Calculated properties

r2SCAN+rVV10 gives tetragonal ordered Cd0.5Zn0.5Te (I-42d) a dNN(Zn–Te) of 2.64 angstrom and a dNN(Cd–Te) of 2.82 angstrom.
r2SCAN+rVV10 predicts that orthorhombic BaPdS2 (Cmcm) has a dNN(Pd–S) of 2.37 angstrom and a dNN(Ba–S) of 3.14 angstrom.
r2SCAN+U predicts that trigonal Al4O9V2 (P-3c1) has a dNN(Al–O) of 1.86 angstrom and a dNN(V–O) of 1.97 angstrom.
r2SCAN+rVV10 predicts that monoclinic AuBr2Cl2Cu (C2/c) has a dNN(Cu–Cl) of 2.32 angstrom, a dNN(Au–Cl) of 2.34 angstrom and a dNN(Cu–Br) of 2.40 angstrom.
r2SCAN+rVV10 gives trigonal ordered ZnTe0.8Se0.2 (P3m1) a dNN(Zn–Se) of 2.45 angstrom and a dNN(Zn–Te) of 2.61 angstrom.
r²SCAN gives weberite-type La3O7Ta a dNN(Ta–O) of 1.99 angstrom and a dNN(La–O) of 2.34 angstrom.
r²SCAN predicts that half-Heusler NiSbTi has a dNN(Ni–Sb) of 2.56 angstrom and a dNN(Ti–Ni) of 2.56 angstrom.
r2SCAN+rVV10 gives triclinic Au2Br5Li (P1) a dNN(Au–Br) of 2.43 angstrom and a dNN(Li–Br) of 2.52 angstrom.
r2SCAN+rVV10 predicts that rhombohedral BCa2Rh (R3m) has a dNN(Rh–B) of 2.12 angstrom, a dNN(Ca–B) of 2.96 angstrom and a dNN(Ca–Rh) of 2.96 angstrom.
r²SCAN predicts that orthorhombic Cu3O5Sr2 (Cmmm) has a dNN(Cu–O) of 1.89 angstrom and a dNN(Sr–O) of 2.62 angstrom.
r²SCAN predicts that rhombohedral B6CaO18Sr6Zr (R-3) has a dNN(B–O) of 1.36 angstrom, a dNN(Zr–O) of 2.08 angstrom, a dNN(Ca–O) of 2.37 angstrom and a dNN(Sr–O) of 2.48 angstrom.
r²SCAN gives orthorhombic manganese silicon nitride (Pna2_1) a dNN(Si–N) of 1.74 angstrom and a dNN(Mn–N) of 2.09 angstrom.